When Ba2Mn2O5 [Pbam] is calculated with r²SCAN+U, the density of states effective mass for electrons is 3.5 mₑ, the conduction band effective density of states N_c at 300 K is 1.6e+20 per cm³, the energy separation to the next conduction band of the same spin is 0.00 eV, the valence-band hole effective mass is 3.2 mₑ, the hole density-of-states effective mass is 4.6 mₑ and the effective density of states for holes at T = 300 K is 2.5e+20 per cm³.
We ran r²SCAN on Sr3N2 [Ia-3] and found that its density of states effective mass for electrons is 0.26 mₑ, its conduction band effective density of states N_c at 300 K is 3.4e+18 per cm³, its energy separation to the next conduction band is 1.56 eV, its valence-band hole effective mass is 4.2 mₑ, its hole density-of-states effective mass is 8.3 mₑ and its effective density of states for holes at T = 300 K is 6e+20 per cm³.